We ran r²SCAN on Hf_In in CsCl-type PdIn (on 1 of 16 sublattice sites) and found that its energy of substitution is -0.51 eV.